compound & symmetry & method & electronic density of states near the Fermi level (within about 0.4 eV) [states/eV per atom] \\
\hline
Hf3P2S3 & P-62m & revPBE & 0.167 \\
TaSiC2 & P3m1 & r2SCAN+rVV10 & 0.260 \\